Computed values

crystal, system, method, remark, charge state of lowest formation energy over the whole Si band gap [e]
interstitial O near the interfaces of the Hf0.5Zr0.5O2/SiO2/Si(001) structure, "4.6 Å into the amorphous Hf0.5Zr0.5O2 from interface 3, the second interface of SiO2 with Hf0.5Zr0.5O2, bonded to 1 Hf + 2 Zr at charge -2", r2SCAN, one site in one model; shallow levels aren't counted, -2
regular Si-Si bond with added OH near the interface of SiO2 on Si(001) (model 2), at a depth of 1.9 Å in the Si from interface 1, r2SCAN, one site in one model; shallow levels aren't counted; a lower structure may be missing, 1
H interstitial near the HfSiO4–Si(001) interface, "depth 0.2 Å in a-HfSiO4 from interface 1, top Si(001) face/HfSiO4, binds to 1 Si in charge state +1 and to 1 Si in charge state -1", HISS, one site in one model; shallow levels aren't counted, 1
In-for-Si substitution near the Si4O5N2/Si(001) interface, at a depth of 3.4 Å in the Si from interface 1, r2SCAN, one site in one model; shallow levels aren't counted, -1
an N vacancy with added OH near the interface of Si3N4 on Si(001), 0.1 Å into the Si from interface 1, HSE06, one site in one model; shallow levels aren't counted; the passivant doesn't stay bonded at the defect, 0.00
near-interface Si DB (three Si back bonds) with extra Br in HfO2/Si(001), "0.6 Å deep in Si, interface 1, top HfO2/Si(001) interface", HSE06, one site in one model; shallow levels aren't counted; a lower structure may be missing, 0.00
V_O with NH added near the Al2O3/Si(001) interface, "a-Al2O3, 0.2 Å from interface 1 = upper Si(001) surface in contact with Al2O3", TASK, one site in one model; shallow levels aren't counted, 0.00